amorphous ternary oxide containing indium and zinc in a mole ratio of 2 to 1, In atom (bonded to 5 O; 2.60 Å from the defect) at an O vacancy holding two H (charge +2; as one H on metal and a hydroxyl; the missing O was bonded to 4 In; nearest metals In at 2.1 Å, In at 2.3 Å, In at 2.3 Å, In at 2.7 Å and Zn at 3.7 Å) by HSE06 on r2SCAN geometries (remark: such values missed their lab check, which had only other elements; a learned potential made the glass) => ¹¹⁵In quadrupolar coupling constant C_Q 54 MHz
amorphous ternary oxide containing indium and gallium in a mole ratio of 2 to 1, In atom (bonded to 5 O and 1 H; to 6 O without the defect; 2.18 Å from the defect) at an O vacancy holding one H (charge +1; as H on metal; the missing O was bonded to 3 In and 1 Ga; nearest metals In at 2.2 Å, In at 2.2 Å, In at 2.2 Å, Ga at 2.3 Å and Ga at 4.0 Å) by LAK on r2SCAN geometries (remark: such values missed their lab check, which had only other elements; a learned potential made the glass) => ¹¹⁵In quadrupolar coupling constant C_Q -341 MHz
amorphous ternary oxide containing indium and zinc in a mole ratio of 1 to 2, In atom (bonded to 6 O at 2.08 to 2.31 Å), defect-free, quenched sample 5 by r2SCAN with semicore states (remark: such values missed their lab check, which had only other elements; a learned potential made the glass) => ¹¹⁵In quadrupolar coupling constant C_Q 216 MHz
amorphous In-Ga-Zn oxide (In:Ga:Zn = 2:1:3), In atom (with a share of the trapped electrons; neighbours O at 2.07, 2.24, 2.24 and 2.61 Å; nearest metal Zn at 2.80 Å; 2.66 Å from the defect) at interstitial H (charge -1; as a hydroxyl; nearest metals Zn at 2.5 Å, In at 2.7 Å, Zn at 2.7 Å, Zn at 2.8 Å and In at 3.1 Å) by r2SCAN meta-GGA (remark: such values missed their lab check, which had only other elements; a learned potential made the glass; metals trap two of the electrons, and in HSE06 such forms are almost never as stable as charge +1; includes a lasting rearrangement of the glass) => ¹¹⁵In quadrupolar coupling constant C_Q -383 MHz, quadrupole asymmetry parameter η 0.13
amorphous In-Ga oxide (In:Ga = 1:2), In atom (bonded to 6 O; to 5 O without the defect; 3.38 Å from the defect) at interstitial H (charge +1; as a hydroxyl; nearest metals Ga at 2.4 Å, In at 2.6 Å, Ga at 3.1 Å, Ga at 3.2 Å and In at 3.2 Å) by r2SCAN meta-GGA (remark: such values missed their lab check, which had only other elements; a learned potential made the glass; includes a lasting rearrangement of the glass) => ¹¹⁵In quadrupolar coupling constant C_Q -159 MHz, quadrupole asymmetry parameter η 0.51
amorphous ternary oxide containing indium and gallium in a mole ratio of 1 to 5, In atom (with a share of the trapped electrons; neighbours O at 2.12, 2.13, 2.13 and 2.51 Å; nearest metal Ga at 2.53 Å; 3.01 Å from the defect) at interstitial H (charge -1; as a hydroxyl; nearest metals Ga at 2.2 Å, Ga at 2.4 Å, In at 2.7 Å, In at 3.0 Å and Ga at 3.2 Å) by LAK on r2SCAN geometries (remark: such values missed their lab check, which had only other elements; a learned potential made the glass; metals trap two of the electrons, and in HSE06 such forms are almost never as stable as charge +1; includes a lasting rearrangement of the glass) => ¹¹⁵In quadrupolar coupling constant C_Q -301 MHz, quadrupole asymmetry parameter η 0.24
amorphous In-Ga-Zn-O (In:Ga:Zn = 3:1:2), In atom (with a share of the trapped electrons; neighbours O at 2.10, 2.14, 2.21 and 2.22 Å; nearest metal Zn at 3.10 Å; 1.92 Å from the defect) at an O vacancy (charge 0; the missing O was bonded to 3 In; nearest metals In at 1.9 Å, In at 1.9 Å, In at 2.3 Å, Zn at 3.5 Å and Zn at 3.5 Å) by LAK on r2SCAN geometries (remark: such values missed their lab check, which had only other elements; a learned potential made the glass) => ¹¹⁵In quadrupolar coupling constant C_Q 126 MHz, quadrupole asymmetry parameter η 0.47
amorphous In-Ga-Zn-O (In:Ga:Zn = 3:2:1), In atom (bonded to 5 O; 2.62 Å from the defect) at interstitial H (charge +1; as a hydroxyl; nearest metals In at 2.5 Å, In at 2.5 Å, In at 2.6 Å, In at 3.1 Å and Ga at 3.3 Å) by HSE06 on r2SCAN geometries (remark: such values missed their lab check, which had only other elements; a learned potential made the glass) => ¹¹⁵In quadrupolar coupling constant C_Q 260 MHz
amorphous In-Ga oxide (In:Ga = 3:1), In atom (bonded to 6 O; 3.21 Å from the defect) at an O vacancy (charge +2; the missing O was bonded to 2 In and 1 Ga; nearest metals Ga at 2.1 Å, In at 2.5 Å, In at 2.7 Å, In at 3.1 Å and In at 3.2 Å) by HSE06 on r2SCAN geometries (remark: such values missed their lab check, which had only other elements; a learned potential made the glass) => ¹¹⁵In quadrupolar coupling constant C_Q -208 MHz
amorphous In-Ga-Zn-O (In:Ga:Zn = 5:1:6), In atom (bonded to 4 O and 1 H; to 5 O without the defect; 2.02 Å from the defect) at interstitial H (charge -1; as H on metal; nearest metals Zn at 1.6 Å, In at 2.0 Å, In at 3.3 Å, In at 3.3 Å and Zn at 3.4 Å) by LAK on r2SCAN geometries (remark: such values missed their lab check, which had only other elements; a learned potential made the glass; usually not the lowest form at this charge) => ¹¹⁵In quadrupolar coupling constant C_Q 276 MHz
amorphous In-Ga-Zn oxide (In:Ga:Zn = 1:2:1), In atom (bonded to 4 O; to 6 O without the defect; 3.82 Å from the defect) at an O vacancy holding one H (charge -1; as H on metal; the missing O was bonded to 1 In and 2 Ga; nearest metals Ga at 1.9 Å, Ga at 1.9 Å, Zn at 3.0 Å, Ga at 3.1 Å and Ga at 3.2 Å) by HSE06 on r2SCAN geometries (remark: such values missed their lab check, which had only other elements; a learned potential made the glass; it may ionize in a larger cell; metals trap two of the electrons, and in HSE06 such forms are almost never as stable as charge +1; includes a lasting rearrangement of the glass) => ¹¹⁵In quadrupolar coupling constant C_Q 244 MHz
amorphous In-Ga-Zn-O (In:Ga:Zn = 2:1:1), In atom (bonded to 5 O and 1 H; to 5 O without the defect; 1.98 Å from the defect) at an O vacancy holding one H (charge -1; as H on metal; the missing O was bonded to 1 Ga and 2 Zn; nearest metals Zn at 1.6 Å, Ga at 1.6 Å, Zn at 2.6 Å, Zn at 2.7 Å and Zn at 3.4 Å) by r2SCAN meta-GGA (remark: such values missed their lab check, which had only other elements; a learned potential made the glass; it may ionize in a larger cell; metals trap two of the electrons, and in HSE06 such forms are almost never as stable as charge +1) => ¹¹⁵In quadrupolar coupling constant C_Q 197 MHz, quadrupole asymmetry parameter η 0.65
amorphous In-Ga-Zn-O (In:Ga:Zn = 3:1:1), In atom (bonded to 6 O; 3.85 Å from the defect) at interstitial H (charge -1; as H on metal; nearest metals In at 1.8 Å, In at 2.2 Å, In at 2.8 Å, Ga at 3.6 Å and In at 3.6 Å) by HSE06 on r2SCAN geometries (remark: such values missed their lab check, which had only other elements; a learned potential made the glass; the structure isn't a minimum in HSE06; usually not the lowest form at this charge; includes a lasting rearrangement of the glass) => ¹¹⁵In quadrupolar coupling constant C_Q 145 MHz
amorphous In-Ga-Zn-O (In:Ga:Zn = 2:3:1), In atom (bonded to 5 O; 3.41 Å from the defect) at an O vacancy holding one H (charge +1; as H on metal; the missing O was bonded to 2 In and 2 Ga; nearest metals Ga at 1.9 Å, Ga at 2.4 Å, In at 2.4 Å, In at 2.8 Å and In at 3.4 Å) by HSE06 on r2SCAN geometries (remark: such values missed their lab check, which had only other elements; a learned potential made the glass) => ¹¹⁵In quadrupolar coupling constant C_Q 319 MHz
amorphous ternary oxide containing indium and gallium in a mole ratio of 1 to 1, In atom (bonded to 6 O at 2.09 to 2.33 Å), defect-free, quenched sample 5 by LAK on r2SCAN geometries (remark: such values missed their lab check, which had only other elements; a learned potential made the glass) => ¹¹⁵In quadrupolar coupling constant C_Q 176 MHz
amorphous In-Ga-Zn oxide (In:Ga:Zn = 4:2:3), In atom (bonded to 5 O; 3.38 Å from the defect) at an O vacancy (charge +2; the missing O was bonded to 4 In; nearest metals In at 2.3 Å, In at 2.5 Å, In at 2.6 Å, Zn at 3.2 Å and In at 3.4 Å) by HSE06 on r2SCAN geometries (remark: such values missed their lab check, which had only other elements; a learned potential made the glass; the sign means little, as η is near 1) => ¹¹⁵In quadrupolar coupling constant C_Q -378 MHz
amorphous In-Zn oxide (In:Zn = 5:1), In atom (bonded to 5 O; 3.18 Å from the defect) at an O vacancy holding one H (charge -1; as H on metal; the missing O was bonded to 3 In; nearest metals In at 1.7 Å, In at 1.9 Å, In at 2.3 Å, Zn at 3.0 Å and In at 3.8 Å) by LAK on r2SCAN geometries (remark: such values missed their lab check, which had only other elements; a learned potential made the glass; it may ionize in a larger cell; metals trap two of the electrons, and in HSE06 such forms are almost never as stable as charge +1) => ¹¹⁵In quadrupolar coupling constant C_Q 235 MHz
amorphous In-Ga-Zn-O (In:Ga:Zn = 4:1:1), In atom (bonded to 6 O at 2.08 to 2.45 Å), defect-free, quenched sample 7 by r2SCAN with semicore states (remark: such values missed their lab check, which had only other elements; a learned potential made the glass) => ¹¹⁵In quadrupolar coupling constant C_Q -234 MHz
amorphous In-Ga-Zn oxide (In:Ga:Zn = 2:1:2), In atom (bonded to 5 O; 3.74 Å from the defect) at interstitial H (charge -1; as H on metal; nearest metals Zn at 1.6 Å, In at 1.9 Å, Ga at 3.4 Å, Zn at 3.5 Å and Zn at 3.5 Å) by r2SCAN meta-GGA (remark: such values missed their lab check, which had only other elements; a learned potential made the glass; usually not the lowest form at this charge) => ¹¹⁵In quadrupolar coupling constant C_Q 121 MHz, quadrupole asymmetry parameter η 0.80
a-InGaZnO₄ cooled at a rate of 3 × 10¹² K/s, In atom (bonded to 7 O; 3.97 Å from the defect) at an O vacancy holding one H (charge +1; as H on metal; the missing O was bonded to 2 In and 2 Zn; nearest metals Zn at 1.9 Å, In at 2.0 Å, Zn at 2.3 Å, In at 2.4 Å and Ga at 3.4 Å) by HSE06 on r2SCAN geometries (remark: such values missed their lab check, which had only other elements; a learned potential made the glass) => ¹¹⁵In quadrupolar coupling constant C_Q -203 MHz
amorphous In-Ga-Zn-O (In:Ga:Zn = 10:1:1), In atom (bonded to 4 O and 1 H; to 5 O without the defect; 1.99 Å from the defect) at an O vacancy with one H 2.6 Å away (charge -1; as H on metal; the missing O was bonded to 3 In; the metals nearest to the vacant site are In at 1.9 Å, In at 2.2 Å, In at 2.3 Å, In at 2.9 Å and Zn at 3.2 Å) by HSE06 on r2SCAN geometries (remark: such values missed their lab check, which had only other elements; a learned potential made the glass; it may ionize in a larger cell; metals trap two of the electrons, and in HSE06 such forms are almost never as stable as charge +1) => ¹¹⁵In quadrupolar coupling constant C_Q 132 MHz
amorphous In-Ga-Zn-O (In:Ga:Zn = 5:1:3), In atom (with a share of the trapped electrons; neighbours O at 2.11, 2.34, 2.43 and 2.64 Å; nearest metal In at 2.97 Å; 1.62 Å from the defect) at an O vacancy holding one H (charge -1; as H on metal; the missing O was bonded to 3 In and 1 Zn; nearest metals In at 1.6 Å, In at 2.0 Å, Zn at 2.1 Å, In at 2.7 Å and In at 3.4 Å) by HSE06 on r2SCAN geometries (remark: such values missed their lab check, which had only other elements; a learned potential made the glass; it may ionize in a larger cell; metals trap two of the electrons, and in HSE06 such forms are almost never as stable as charge +1) => ¹¹⁵In quadrupolar coupling constant C_Q -372 MHz, quadrupole asymmetry parameter η 0.49
amorphous In-Ga-Zn-O (In:Ga:Zn = 1:4:1), In atom (bonded to 6 O at 2.12 to 2.34 Å), defect-free, quenched sample 3 by LAK on r2SCAN geometries (remark: such values missed their lab check, which had only other elements; a learned potential made the glass) => ¹¹⁵In quadrupolar coupling constant C_Q 175 MHz
amorphous-phase In₂O₃, In atom (bonded to 6 O; 2.54 Å from the defect) at interstitial H (charge +1; as a hydroxyl; nearest metals In at 2.5 Å, In at 2.6 Å, In at 2.7 Å, In at 2.8 Å and In at 2.9 Å) by r2SCAN meta-GGA (remark: such values missed their lab check, which had only other elements; a learned potential made the glass) => ¹¹⁵In quadrupolar coupling constant C_Q 154 MHz, quadrupole asymmetry parameter η 0.41